First-principles data

a-InGaZnO4 at a low density of 5.53 g/cm³, O atom (neighbours Zn at 1.91 Å (which has 5 O), Zn at 1.95 Å (5 O), In at 2.19 Å (6 O), In at 2.49 Å (5 O)), defect-free quenched configuration #7, spectral broadening 1 eV, measured ZnO peak used as the energy calibration standard | r2SCAN with half a core hole (remark: not checked against measurements; a learned potential made the glass) | σ_peak (O K-edge absorption, 1st of 4 peaks) 0.89 Mb | maximum cross-section σ_max of O K-edge absorption peak 2 of 4 1.00 Mb | maximum cross-section of the 3rd of 4 peaks in the O K-edge absorption spectrum 0.65 Mb | peak absorption cross section σ_peak at the oxygen K edge (4th peak out of 4) 0.45 Mb
amorphous Ga-Zn oxide (Ga:Zn = 1:2), O atom (neighbours Ga at 1.81 Å (which has 4 O), Ga at 1.83 Å (4 O), Zn at 2.01 Å (4 O)), defect-free, quenched sample 3, 1 eV broadening, energy scale calibrated to ZnO's measured peak | r2SCAN with a full core hole (remark: not checked against measurements; a learned potential made the glass) | X-ray absorption cross section at the single peak of the oxygen K edge 1.15 Mb
amorphous gallium zinc oxide with an atomic Ga:Zn ratio of 1:5, O atom (neighbours Zn at 1.92 Å (which has 4 O), Zn at 1.94 Å (4 O), Zn at 1.99 Å (4 O), Zn at 2.03 Å (4 O)), defect-free quenched configuration #6, spectral broadening 1 eV, measured ZnO peak used as the energy calibration standard | r2SCAN with half a core hole (remark: not checked against measurements; a learned potential made the glass) | σ_peak (O K-edge absorption, 1st of 3 peaks) 0.96 Mb | maximum cross-section σ_max of O K-edge absorption peak 2 of 3 1.35 Mb | maximum cross-section of the 3rd of 3 peaks in the O K-edge absorption spectrum 0.55 Mb
amorphous indium zinc oxide with an atomic In:Zn ratio of 1:5, O atom (neighbours Zn at 1.91 Å (which has 4 O), Zn at 1.94 Å (4 O), Zn at 1.95 Å (4 O), Zn at 2.11 Å (4 O)), defect-free quenched configuration #4, spectral broadening 1 eV, measured ZnO peak used as the energy calibration standard | r2SCAN with half a core hole (remark: not checked against measurements; a learned potential made the glass) | X-ray absorption cross section at the single peak of the oxygen K edge 1.43 Mb
amorphous In2O3, O atom (of a hydroxyl; neighbours In at 2.22 Å (which has 6 O), In at 2.25 Å (6 O), In at 2.27 Å (6 O); H at 0.985 Å; 0.98 Å from the defect) at interstitial H (charge +1; as a hydroxyl; nearest metals In at 2.4 Å, In at 2.7 Å, In at 2.8 Å, In at 2.9 Å and In at 3.7 Å), broadening of 1 eV, energy axis shifted so the ZnO peak matches experiment | r2SCAN with half a core hole (remark: not checked against measurements; a learned potential made the glass) | σ_peak (O K-edge absorption, 1st of 2 peaks) 0.97 Mb | maximum cross-section σ_max of O K-edge absorption peak 2 of 2 1.05 Mb
amorphous InGaZnO_x (In/Ga/Zn molar ratio 3/2/1), O atom (of a hydroxyl; neighbours Ga at 1.92 Å (which has 4 O), In at 2.17 Å (6 O), In at 2.46 Å (6 O); H at 0.998 Å; 1.0 Å from the defect) at interstitial H (charge +1; as a hydroxyl; nearest metals Ga at 2.5 Å, In at 2.6 Å, Ga at 2.6 Å, In at 2.7 Å and In at 2.8 Å), broadening of 1 eV, energy axis shifted so the ZnO peak matches experiment | r2SCAN with half a core hole (remark: not checked against measurements; a learned potential made the glass) | σ_peak (O K-edge absorption, 1st of 2 peaks) 0.77 Mb | maximum cross-section σ_max of O K-edge absorption peak 2 of 2 2.05 Mb
amorphous In-Ga oxide (In:Ga = 1:1), O atom (neighbours Ga at 1.87 Å (which has 4 O), Ga at 1.92 Å (5 O), Ga at 2.01 Å (5 O)), defect-free, quenched sample 7, 1 eV broadening, energy scale calibrated to ZnO's measured peak | r2SCAN with a full core hole (remark: not checked against measurements; a learned potential made the glass) | σ_peak (O K-edge absorption, 1st of 3 peaks) 1.29 Mb | maximum cross-section σ_max of O K-edge absorption peak 2 of 3 0.82 Mb | maximum cross-section of the 3rd of 3 peaks in the O K-edge absorption spectrum 0.53 Mb
amorphous gallium zinc oxide with an atomic Ga:Zn ratio of 1:1, O atom (neighbours Ga at 1.91 Å (which has 4 O), Ga at 1.92 Å (4 O), Ga at 1.98 Å (4 O); 2.19 Å from the defect) at an O vacancy (charge +2; the missing O was bonded to 3 Ga; nearest metals Ga at 1.8 Å, Ga at 1.8 Å, Ga at 2.3 Å, Zn at 3.3 Å and Zn at 3.4 Å), broadening of 1 eV, energy axis shifted so the ZnO peak matches experiment | LAK with a full core hole on r2SCAN geometries (remark: not checked against measurements; a learned potential made the glass; includes a lasting rearrangement of the glass) | σ_peak (O K-edge absorption, 1st of 2 peaks) 1.30 Mb | maximum cross-section σ_max of O K-edge absorption peak 2 of 2 1.04 Mb
amorphous Ga2O3, O atom (of a hydroxyl; neighbours Ga at 1.88 Å (which has 4 O), Ga at 1.94 Å (5 O); H at 0.976 Å; 0.98 Å from the defect) at interstitial H (charge +1; as a hydroxyl; nearest metals Ga at 2.5 Å, Ga at 2.5 Å, Ga at 2.8 Å, Ga at 2.9 Å and Ga at 3.2 Å), broadening of 1 eV, energy axis shifted so the ZnO peak matches experiment | LAK with a full core hole on r2SCAN geometries (remark: not checked against measurements; a learned potential made the glass; includes a lasting rearrangement of the glass) | σ_peak (O K-edge absorption, 1st of 2 peaks) 1.45 Mb | maximum cross-section σ_max of O K-edge absorption peak 2 of 2 1.23 Mb
amorphous InGaZnO_x (In/Ga/Zn molar ratio 2/3/1), O atom (neighbours Ga at 1.82 Å (which has 4 O), Ga at 1.88 Å (4 O), In at 2.23 Å (6 O); 1.76 Å from the defect) at an O vacancy (charge +2; the missing O was bonded to 1 In and 2 Ga; nearest metals Ga at 1.9 Å, Ga at 2.3 Å, In at 2.5 Å, In at 3.0 Å and Ga at 3.2 Å), broadening of 1 eV, energy axis shifted so the ZnO peak matches experiment | LAK with a full core hole on r2SCAN geometries (remark: not checked against measurements; a learned potential made the glass) | σ_peak (O K-edge absorption, 1st of 4 peaks) 1.31 Mb | maximum cross-section σ_max of O K-edge absorption peak 2 of 4 0.65 Mb | maximum cross-section of the 3rd of 4 peaks in the O K-edge absorption spectrum 0.59 Mb | peak absorption cross section σ_peak at the oxygen K edge (4th peak out of 4) 0.36 Mb
amorphous gallium zinc oxide with an atomic Ga:Zn ratio of 5:1, O atom (neighbours Ga at 1.82 Å (which has 4 O), Ga at 1.83 Å (4 O), Zn at 2.11 Å (5 O); 2.65 Å from the defect) at an O vacancy (charge +2; the missing O was bonded to 3 Ga; nearest metals Ga at 2.3 Å, Ga at 2.3 Å, Ga at 2.6 Å, Ga at 2.8 Å and Ga at 3.5 Å), broadening of 1 eV, energy axis shifted so the ZnO peak matches experiment | r2SCAN with a full core hole (remark: not checked against measurements; a learned potential made the glass) | σ_peak (O K-edge absorption, 1st of 2 peaks) 1.04 Mb | maximum cross-section σ_max of O K-edge absorption peak 2 of 2 0.57 Mb
amorphous In-Zn oxide (In:Zn = 1:3), O atom (of a hydroxyl; neighbours In at 2.10 Å (which has 6 O), In at 2.20 Å (5 O), In at 2.32 Å (6 O); H at 0.973 Å; 0.97 Å from the defect) at interstitial H (charge +1; as a hydroxyl; nearest metals Zn at 2.3 Å, In at 2.5 Å, In at 2.5 Å, In at 2.7 Å and In at 2.8 Å), 1 eV broadening, energy scale calibrated to ZnO's measured peak | r2SCAN with a full core hole (remark: not checked against measurements; a learned potential made the glass) | σ_peak (O K-edge absorption, 1st of 2 peaks) 1.22 Mb | maximum cross-section σ_max of O K-edge absorption peak 2 of 2 1.18 Mb